1. Ba2NiGe in R3m: r2SCAN density of states within about 0.4 eV of the Fermi level 0.845 states/eV per atom
2. InPtRh2 in P4/mmm, #123: rMS-RPBEl density of states within about 0.4 eV of the Fermi level 0.834 states/eV per atom
3. Al4Fe7Ga in P-3m1, #164: LDA density of states within about 0.4 eV of the Fermi level 0.766 states/eV per atom, spin polarisation near the Fermi level -36.09 %, largest spin moment on one atom 2.289 μB
4. Heusler MnRu2Sb, Co dopant on a Mn site (Co_Mn), on 1 of 8 sublattice sites: HSE12s density of states within about 0.4 eV of the Fermi level 0.313 states/eV per atom, spin polarisation near the Fermi level 44.06 %, net spin moment of the cell 32.86 μB, largest spin moment on one atom 4.335 μB
5. Ga5Mg6N in R-3c, #167, Al dopant on a Ga site (Al_Ga) (10-fold site), on 1 of 10 sublattice sites: r2SCAN density of states within about 0.4 eV of the Fermi level 0.257 states/eV per atom
6. GeY in C2/c, #15, neutral Ge-on-Y antisite defect (Ge_Y), 32 atoms/cell: r2SCAN+SOC density of states within about 0.4 eV of the Fermi level 0.507 states/eV per atom
7. NbTe6Ti2 in C2/m, #12: r2SCAN+D3(BJ) density of states within about 0.4 eV of the Fermi level 0.542 states/eV per atom, shear modulus (Hill average) 17.23 GPa, Young's modulus (Hill average) 43.60 GPa, Poisson's ratio (Hill average) 0.266
8. In3Pd13 in Amm2, #38, neutral Pd vacancy (V_Pd) (site 4 of 7), 32 atoms/cell: PBEsol density of states within about 0.4 eV of the Fermi level 0.845 states/eV per atom
9. Ca2Pd3Si in R-3m, #166, Ge dopant on a Si site (Ge_Si), dopant: Ge, 25%: HISS density of states within about 0.4 eV of the Fermi level 0.209 states/eV per atom
10. L12 Ir3Ti in Pm-3m, #221, Rh dopant on a Ti site (Rh_Ti), on 1 of 8 sublattice sites: PBEsol density of states within about 0.4 eV of the Fermi level 0.735 states/eV per atom
11. Cu4GaY in Cmmm, #65, Zn dopant on a Ga site (Zn_Ga), on 1 of 6 sublattice sites: HSE06 density of states within about 0.4 eV of the Fermi level 0.385 states/eV per atom
12. In2N3Ti5 in R-3m, #166, Tl dopant on an In site (Tl_In), on 1 of 8 sublattice sites: r2SCAN+rVV10+SOC density of states within about 0.4 eV of the Fermi level 0.513 states/eV per atom
13. BSe4Y5 in I4/m, #87, neutral Se-on-B antisite defect (Se_B), 40 atoms/cell: PBEsol density of states within about 0.4 eV of the Fermi level 0.361 states/eV per atom
14. Ti4Ga2CN in P-3m1, Pb substituting for Ti (next to 3 C), 1 in 16: PBEsol density of states within about 0.4 eV of the Fermi level 0.419 states/eV per atom
15. GeSi3Sn2 in P3m1, #156: optB88-vdW density of states within about 0.4 eV of the Fermi level 0.188 states/eV per atom
16. GaIn2Zr in I4/mmm, #139, neutral Ga vacancy (V_Ga), 36 atoms/cell: r2SCAN density of states within about 0.4 eV of the Fermi level 0.385 states/eV per atom